Simulation summary

| Formula | Symmetry | Case | Theory | Remark | Highest zone-center phonon [cm⁻¹] |
|---|---|---|---|---|---|
| In2AlNAs2 | Imm2, #44 | - | PET-MAD-S 1.6 (machine-learned potential) | without LO-TO splitting | 446 |
| CsCl-type MgAg | - | -1.5% biaxial strain in the (111) plane | GGA-PBEsol | without LO-TO splitting | 225 |
| 1T-TiSe2 | P-3m1, #164 | +1% biaxial strain in the (0001) plane | PBE+D3(BJ) | without LO-TO splitting | 306 |
| ordered Sr0.5Ca0.5HfO3 | I-42m, #121 | - | MACE-MPA-0 (machine-learned potential) | without LO-TO splitting | 799 |